Calculated properties

monoclinic LuH2O2Cl(010) surface (P21/m, #11), 3.5 Å film by PBEsol => ionization potential (IP) 6.67 eV
tetragonal GdTe2(100) surface (P4/nmm, #129), 6.6 Å film by PBEsol => spin polarisation near the Fermi level -22.39 %, maximum local spin moment 6.945 μ_B
monoclinic InSb3STe5 (Cm, #8), 2D sheet, 2 layers by r²SCAN+D4 (remark: doubtful) => ionization potential (IP) 5.19 eV
orthorhombic VPtB (Cmcm, #63) by SevenNet-0 (machine-learned potential) => average volume per atom 11.5 A^3/atom
monoclinic KZrSe2F(010) surface (P21/m, #11), 5.7 Å film by PBEsol => surface energy σ 0.58 J/m²
monoclinic TaNbAsP (Cc, #9), neutral V_Ta defect (site 2 of 2), 32-atom cell, from the pure elements by HSE06 => formation enthalpy 4.24 eV
cubic CrIr3 (Pm-3m, #221), Co_Ir defect, 1 in 24 by PBEsol => unit-cell parameter a 3.766 Å, average bond length at the dopant site (12 nearest neighbors) 2.636 Å, relative change in volume per atom -0.837 %
tetragonal Zr2FePd (P4/mmm, #123) by PET-OMat-S (machine-learned potential) (remark: doubtful: it relaxed to a cell whose proportions differ from the given one's by over 8%) => average volume per atom 17.3 A^3/atom
orthorhombic TiTaPtAl3 (Amm2, #38), Au_Pt defect, 1 in 6 by PBEsol => electronic DOS in a window of about ±0.4 eV centered on the Fermi energy 0.461 states/eV per atom
TiGaO3 (R3c) by rMS-RPBEl (remark: doubtful: it includes the strain energy of another functional's geometry) => formation energy -2.10 eV per atom
rhombohedral Sn3BiTe4 (R-3m, #166), neutral O_i defect, 32-atom cell, from the pure elements by SevenNet-0 (machine-learned potential) => formation enthalpy -0.97 eV
triclinic Rh3Ga5 (P-1, #2), Hg_Ga defect (site 2 of 5), 1 in 20 by mTASK => electronic DOS in a window of about ±0.4 eV centered on the Fermi energy 0.234 states/eV per atom